DFT results

Ag2CuRu (space group P4mm) by DFT-PBEsol => formation energy 0.3 eV per atom
trigonal H2As2ZrO6 (space group #164) by SevenNet-l3i5+D3(BJ) (machine-learned potential) => formation energy -1.5 eV per atom